Computed values

formula	case	functional	remark	result
gas-phase reaction [Ga(OH)]2 → 2 Ga(OH)	-	a collision-limit estimate on ωB97M(2)//PBE0-D3(BJ)	not checked against measurements	log10 of an upper bound on the high-pressure rate constant in s⁻¹ (200 °C) 5.7; log10 of an upper bound on the high-pressure rate constant in s⁻¹ (300 °C) 7.8; log10 of an upper bound on the high-pressure rate constant in s⁻¹ (400 °C) 9.3
gas-phase reaction SeMe(OEt) → SeMe + OEt	-	a collision-limit estimate on ωB97M-V//PBE0-D3(BJ)	not checked against measurements	log10 of an upper bound on the high-pressure rate constant in s⁻¹ (200 °C) -4.9; log10 of an upper bound on the high-pressure rate constant in s⁻¹ (300 °C) -0.7; log10 of an upper bound on the high-pressure rate constant in s⁻¹ (400 °C) 2.2
the gas-phase reaction Ti(NEt2)(OMe)3 → Ti(NEt2)(OMe)2 + OMe	-	a collision-limit estimate on CCSD(T)//PBE0-D3(BJ)	not checked against measurements	log10 of an upper bound on the high-pressure rate constant in s⁻¹ (200 °C) -26.3; log10 of an upper bound on the high-pressure rate constant in s⁻¹ (300 °C) -18.3; log10 of an upper bound on the high-pressure rate constant in s⁻¹ (400 °C) -12.7
gas-phase reaction [Ga(NH2)3]2 → 2 Ga(NH2)3	-	a collision-limit estimate on PBE0-D3(BJ)	not checked against measurements	log10 of an upper bound on the high-pressure rate constant in s⁻¹ (200 °C) 0.9; log10 of an upper bound on the high-pressure rate constant in s⁻¹ (300 °C) 4.0; log10 of an upper bound on the high-pressure rate constant in s⁻¹ (400 °C) 6.3
the gas-phase reaction [GaH2F]2 → 2 GaH2F	-	a collision-limit estimate on PBE0-D3(BJ)	not checked against measurements	log10 of an upper bound on the high-pressure rate constant in s⁻¹ (200 °C) 1.4; log10 of an upper bound on the high-pressure rate constant in s⁻¹ (300 °C) 4.3; log10 of an upper bound on the high-pressure rate constant in s⁻¹ (400 °C) 6.3
gas-phase reaction GeMe3(NEtMe) → GeMe3 + NEtMe	-	a collision-limit estimate on ωB97M-V//PBE0-D3(BJ)	not checked against measurements	log10 of an upper bound on the high-pressure rate constant in s⁻¹ (200 °C) -14.5; log10 of an upper bound on the high-pressure rate constant in s⁻¹ (300 °C) -8.6; log10 of an upper bound on the high-pressure rate constant in s⁻¹ (400 °C) -4.4
the gas-phase reaction Ni(dmap)2 → Ni(dmap) + dmap	dmap: 1-dimethylamino-2-propoxo	a collision-limit estimate on ωB97M-V//PBE0-D3(BJ)	not checked against measurements; unsure, as CCSD(T) disagrees; a ground state's spin is unsure	log10 of an upper bound on the high-pressure rate constant in s⁻¹ (200 °C) -25.7; log10 of an upper bound on the high-pressure rate constant in s⁻¹ (300 °C) -17.3; log10 of an upper bound on the high-pressure rate constant in s⁻¹ (400 °C) -11.4
gas-phase reaction SiHMe(OEt)2 → SiH(OEt)2 + Me	-	a collision-limit estimate on PBE0-D3(BJ)	not checked against measurements	log10 of an upper bound on the high-pressure rate constant in s⁻¹ (200 °C) -23.4; log10 of an upper bound on the high-pressure rate constant in s⁻¹ (300 °C) -16.0; log10 of an upper bound on the high-pressure rate constant in s⁻¹ (400 °C) -10.9
gas-phase reaction InF3(py) → InF3 + pyridine	py: pyridine	a collision-limit estimate on PBE0-D3(BJ)	not checked against measurements	log10 of an upper bound on the high-pressure rate constant in s⁻¹ (200 °C) 0.5; log10 of an upper bound on the high-pressure rate constant in s⁻¹ (300 °C) 3.4; log10 of an upper bound on the high-pressure rate constant in s⁻¹ (400 °C) 5.4
gas-phase reaction Ni(CO)3(NMe3) → Ni(CO)3 + NMe3	-	a collision-limit estimate on ωB97M(2)//PBE0-D3(BJ)	not checked against measurements	log10 of an upper bound on the high-pressure rate constant in s⁻¹ (200 °C) 5.5; log10 of an upper bound on the high-pressure rate constant in s⁻¹ (300 °C) 7.8; log10 of an upper bound on the high-pressure rate constant in s⁻¹ (400 °C) 9.5
the gas-phase reaction PMe2(NMe2) → PMe2 + NMe2	-	a collision-limit estimate on ωB97M-V//PBE0-D3(BJ)	not checked against measurements	log10 of an upper bound on the high-pressure rate constant in s⁻¹ (200 °C) -12.9; log10 of an upper bound on the high-pressure rate constant in s⁻¹ (300 °C) -7.3; log10 of an upper bound on the high-pressure rate constant in s⁻¹ (400 °C) -3.4
gas-phase reaction [W(OH)5]2 → 2 W(OH)5	-	a collision-limit estimate on PBE0-D3(BJ)	not checked against measurements; a ground state's spin is unsure; at the collision or kT/h limit	log10 of an upper bound on the high-pressure rate constant in s⁻¹ (400 °C) 13.1
gas-phase reaction AsEtCl2 → AsCl2 + Et	-	a collision-limit estimate on ωB97M(2)//PBE0-D3(BJ)	not checked against measurements	log10 of an upper bound on the high-pressure rate constant in s⁻¹ (200 °C) -9.1; log10 of an upper bound on the high-pressure rate constant in s⁻¹ (300 °C) -4.1; log10 of an upper bound on the high-pressure rate constant in s⁻¹ (400 °C) -0.6
gas-phase reaction YI2 → YI + I	-	a collision-limit estimate on ωB97M(2)//PBE0-D3(BJ)	not checked against measurements	log10 of an upper bound on the high-pressure rate constant in s⁻¹ (200 °C) -23.5; log10 of an upper bound on the high-pressure rate constant in s⁻¹ (300 °C) -16.8; log10 of an upper bound on the high-pressure rate constant in s⁻¹ (400 °C) -12.1
gas-phase reaction SnCl3(OH) → SnCl3 + OH	-	a collision-limit estimate on CCSD(T)//PBE0-D3(BJ)	not checked against measurements	log10 of an upper bound on the high-pressure rate constant in s⁻¹ (200 °C) -22.5; log10 of an upper bound on the high-pressure rate constant in s⁻¹ (300 °C) -15.5; log10 of an upper bound on the high-pressure rate constant in s⁻¹ (400 °C) -10.7
gas-phase reaction [Li(OtBu)]2 → 2 Li(OtBu)	-	a collision-limit estimate on ωB97M-V//PBE0-D3(BJ)	not checked against measurements	log10 of an upper bound on the high-pressure rate constant in s⁻¹ (200 °C) -8.9; log10 of an upper bound on the high-pressure rate constant in s⁻¹ (300 °C) -4.3; log10 of an upper bound on the high-pressure rate constant in s⁻¹ (400 °C) -1.0